gaseous MgH(NEt2), name: (diethylamido)hydridomagnesium | CCSD(T)//ωB97X-D3(BJ) (remark: not checked against measurements) | vertical ionization potential 7.47 eV | adiabatic ionization energy 7.22 eV
*MoCl5 + *Si → *MoCl4 + *SiCl on MoSi2(110), tetragonal, Mo/Si-terminated | r2SCAN+rVV10//rev-vdW-DF2 (remark: this method puts whole depositions too far uphill) | reaction energy with each species adsorbed separately -0.22 eV
α-quartz GeO2 in P3121, Hf on Ge's site next to N on O's site, charge +1, spin 1, about C1 symmetry, nucleus: O with 2 Ge at 1.74 Å, 3.04 Å from the atom with the most spin | DD-PBE0 on HSE06 geometries | isotropic hyperfine parameter a for ¹⁷O -3.88 MHz | anisotropic part b of the ¹⁷O hyperfine interaction (A∥ = a_iso + 2b) -1.05 MHz | C_Q(¹⁷O) -7.45 MHz | ∫(ρ↑ − ρ↓) dV over the atom's Voronoi cell 0.011 electrons
bare Ru(0001) surface, band of the antisymmetric W-F stretch of F bonded to W (one mode per cell) at the reacting site after the step WF5* → WF4* + F* (earlier: WF6 dissociates at its bond to F), 1.0 nm² cell | rev-vdW-DF2 (remark: not checked against measurements; the product may have lower forms) | I_IR per cell (E ⊥ surface) 1.2 km/mol
stibnite Sb2S3 in Pnma, Li on Sb's site, on the 4c site with 6 S neighbours at a mean 2.84 Å, with the pure elements as reservoirs | rev-vdW-DF2 with HSE06 band edges (remark: a lower state may be missing; not checked against measurements) | formation energy (E_F = E_g/2) -1.37 eV | most stable charge state with the Fermi level at midgap -2 e
orthorhombic molybdenum mononitride in Pnma, Rh-on-N substitution | r2SCAN meta-GGA (remark: not checked against measurements; the perfect host can distort, which makes this less sure) | solution energy of Rh relative to bulk Rh and N2 5.98 eV
AlN(10-10), with one OH on each top Al and one H on each top N, Al atom (bonded to 2 C and Cl, and to O of the surface) of intact adsorbed AlMe2Cl, coverage 1.08 per nm² | r2SCAN ΔSCF on r2SCAN+rVV10 geometries (remark: its lab check passed, but had no case like this; the surface is metastable, as it has a lower form) | Al 2p3/2 BE shift from the substrate signal -0.41 eV | Al 2p3/2 initial-state shift vs. the substrate line -1.13 eV | core-hole screening contribution to the Al 2p3/2 BE shift relative to the substrate signal 0.72 eV
fluorinated monoclinic ZrO2(001), with 7.5 bridging F per nm², C atom (in C3H9Si; bonded to 3 H and Si; C-Si 1.86 Å; one of 2 alike) of reacted SiMe3Cl (split into C3H9Si (on O) and Cl (on Zr)), coverage 0.93 per nm² | r2SCAN on r2SCAN+rVV10 geometries (remark: other products may be lower) | ground-state partial charge on C from Bader analysis -0.73 e | Bader charge of C with the core hole (hole charge included) -1.42 e | Bader electron gain ΔN of the adsorbate in response to core ionization (overestimates the transferred charge) 0.13
elemental silicon-I, interstitial H atom next to a Se substitutional, charge 0, spin 1/2, about C3v symmetry, nucleus: Si with 4 Si at 2.36 Å, 5.86 Å from the atom with the most spin, mean of 6 alike | PBEsol on HSE06 geometries (remark: the cell is far too small for this state) | ∫(ρ↑ − ρ↓) dV over the atom's Voronoi cell 0.008 electrons
substitutional Te on one Se site with an adjacent Se vacancy on the opposite side of free-standing monolayer 2H-WSe2 | rev-vdW-DF2 (remark: such values missed their lab check) | trap level E_t − E_v (-1/0) 1.49 eV | trap depth E_c − E_t (-1/0) 0.11 eV | Fermi-level position of the 0/-1 charge-state transition, with the vacuum level as zero -3.82 eV
a Ga dangling bond (backed by three N) near the interface of SiO2 on the polar faces of Al0.25Ga0.75N, 0.6 Å into the Al0.25Ga0.75N from interface 1, the metal face, (0001), of Al0.25Ga0.75N against SiO2, total charge 0, reaction: among the atoms of Ga-H + HF, a step that breaks Ga-H and F-H and forms Al-F and H-H | HISS (remark: one path at one site in one model; an end point may not be fully relaxed; the path dips below its start; not checked against measurements) | reaction energy (negative = exothermic) -0.51 eV
Tl-substituted 3C-SiC (F-43m) at a doping level of 3.0×10²¹ atoms/cm³ (6.25% of C lattice positions), periodic array of neutral dopants, at the undoped r2SCAN lattice, no spin-orbit coupling | r2SCAN meta-GGA (remark: not checked against measurements; one dopant per cell can't show mixed charge states) | ratio of free-carrier concentration in the host bands to dopant concentration 0.00
cubic carbon in Fd-3m, Mg substitutional next to an Al substitutional, charge 0, spin 1/2, about Cs symmetry, nucleus: C with 3 C at 1.50 to 1.53 Å and 1 Al at 1.93 Å, with the most spin, mean of 2 alike | PBEsol on HSE06 geometries | isotropic HFCC for ¹³C 45.6 MHz | dipolar ¹³C hyperfine coupling constant T (A∥ = a_iso + 2T) 22.5 MHz | ∫(ρ↑ − ρ↓) dV over the atom's Voronoi cell 0.193 electrons
the gas-phase dissociative electron attachment e⁻ + Fe(CO)3(py) → Fe(CO)3⁻ + pyridine, py: pyridine | B2GP-PLYP-D3(BJ)//ωB97X-D3(BJ) (remark: not checked against measurements; spin-contaminated; a ground state's spin is unsure) | thermodynamic threshold (T = 0 K) -0.46 eV
amorphous In-Zn mixed oxide with a molar In-to-Zn ratio of 1:5, Zn atom (bonded to 4 O; 3.79 Å from the defect) at interstitial H (charge +1; as a hydroxyl; nearest metals Zn at 2.3 Å, Zn at 2.4 Å, In at 2.5 Å, In at 2.7 Å and Zn at 2.9 Å) | r2SCAN meta-GGA (remark: such values missed their lab check; a learned potential made the glass) | QCC C_Q for Zn-67 33.3 MHz | EFG asymmetry parameter η 0.30
the gas-phase ligand exchange SiH3Br + AlH3 → SiH4 + AlH2Br | CCSD(T)//ωB97X-D3(BJ) (remark: not checked against measurements) | ΔH_rxn at 298 K -80.2 kJ/mol
cubic diindium trioxide, missing In atom next to a Mg-on-In substitution, on the In site with 6 O neighbours at a mean 2.18 Å and the In site with 6 O neighbours at a mean 2.19 Å, net spin 4 μB at charge +2 and 3 μB at charge +1 | HSE06 + one-dimensional multiphonon theory (remark: the same atoms are lower as another defect; the host also self-traps holes; from an extrapolated curve; the repulsion is overstated; such values missed their lab check badly, and real capture can be far faster) | hole capture cross section by direct multiphonon emission at 300 K for the defect in charge state +1 2.3e-22 cm² | hole capture cross section by direct multiphonon emission at 150 K for the defect in charge state +1 2.1e-24 cm² | hole capture cross section by direct multiphonon emission at 450 K for the defect in charge state +1 2.1e-21 cm² | nonradiative hole capture coefficient at 300 K, direct multiphonon emission, for a centre initially in charge state +1 1.2e-15 cm³/s | thermal activation energy of σ_p near 300 K, hole capture by the defect in charge state +1 0.15 eV
Sn_Ga + H near the interface of amorphous HfO2 on amorphous InGa3Zn2O8, 1.2 Å into the amorphous InGa3Zn2O8 from interface 1 | HSE06 hybrid DFT (remark: one site in one model; includes a wider rearrangement of the stack; not checked against measurements) | dissociation energy for release of a free H atom, defect charge q = +1 in both initial and final states 1.14 eV | E_b(H) at E_F = E_V of a-InGa3Zn2O8 (vs. free H atom, E_b > 0 means bound) 5.78 eV | E_b(H) at E_F = midgap of a-InGa3Zn2O8 (vs. free H atom, E_b > 0 means bound) 4.35 eV | energy required to remove the H atom to a free atom, with the Fermi level at the CBM of amorphous InGa3Zn2O8 2.92 eV
Si2Cl6* → SiCl2SiCl3* + Cl* on Ni/Si-terminated NiSi(111) with 1.9 EtCp/nm² preadsorbed, 1.54 nm² cell | harmonic transition-state theory on RPBE//rev-vdW-DF2 (remark: the barrier may be too low, as DFT didn't follow the whole path; may be too fast, as any rise to the separated fragments isn't counted; the reactant is unbound in this method, so this means little) | log10(k_f/s⁻¹) at 200 °C 4.9 | log10(k_f/s⁻¹) at 300 °C 6.4 | log10(k_f/s⁻¹) at 400 °C 7.5
free-standing (100) slab of polar orthorhombic (Pca21) HfO2 with 6 cation layers, polar axis c, 1×2 cell, bare, doped with 1 Mg for Hf and 1 O vacancy per 51 Å² cell, dopants in the outermost cation layer | r2SCAN+rVV10 (remark: not checked against measurements; the doped film is only metastable) | mean Mg ECoN 3.7 | mean magnesium bond length ⟨d⟩ 1.931 angstrom | average net Bader charge per Mg atom 1.67 e | d_min(Mg–V_O) 2.90 angstrom | mean per-bond change in bond vector at large distances from the dopants 0.01 angstrom
hydroxylated α-cristobalite SiO2(101) (single silanols, 4.9 OH/nm²), band of the O-H stretch of OH bonded to Si (one mode per cell) at the reacting site after the step Sn-O-H* + HfCl4 → Sn-O-HfCl3* + HCl (earlier: SnCl4 binds at O-H and loses Cl as HCl, then H2O replaces the grafted group's Cl with OH, releasing HCl (three times)), 1.6 nm² cell | GGA-PBEsol (remark: such values missed their lab check in r2SCAN+rVV10; the product may have lower forms) | ν̃_harm 3641 1/cm
amorphous Al2O3 with 7.2 OH per nm², surface O atom (bonded to 3 Al, and to Hf of the adsorbate; 1.8 Å below the adsorbate-free surface's top heavy atom) beside intact adsorbed Hf(OEt)4, coverage 0.45 per nm² | PBEsol ΔSCF on r2SCAN+rVV10 geometries (remark: its lab check passed, but had no case like this; one small patch, and a learned potential made the glass; the surface is metastable, as it has a lower form; a bond of the surface opens) | O 1s core-level binding energy (CLBE, from the surface's pre-adsorption vacuum level, aligned to one measured peak) 535.73 eV | O 1s BE shift from the substrate signal -0.31 eV
exchange reaction SiHBr3(g) + SiH4(g) → SiH2Br2(g) + SiH3Br(g) | transition-state theory with Eckart tunneling on PW6B95-D3(BJ)//ωB97X-D3(BJ) (remark: not checked against measurements) | log10 k at 100 °C (high-pressure limit, k in cm³ molecule⁻¹ s⁻¹) -37.3 | log10 k at 200 °C (high-pressure limit, k in cm³ molecule⁻¹ s⁻¹) -32.1 | log10 k at 300 °C (high-pressure limit, k in cm³ molecule⁻¹ s⁻¹) -28.7 | log10 k at 400 °C (high-pressure limit, k in cm³ molecule⁻¹ s⁻¹) -26.3
zinc-blende gallium monoarsenide, S-on-As substitution next to a Cu-on-Ga substitution, in its lowest form at each charge | HSE06 hybrid DFT | algebraically smallest eigenvalue of P_ij, the elastic dipole tensor, in the -1 charge state with E_F at the valence-band edge (positive if the crystal expands) -4.6 eV | P_2 (principal elastic dipole components ordered P_1 ≤ P_2 ≤ P_3, positive = expansive), q = -1, E_F = E_VBM -4.3 eV | maximum principal elastic dipole, charge -1, E_F − E_VBM = 0 (positive for expansion) -4.3 eV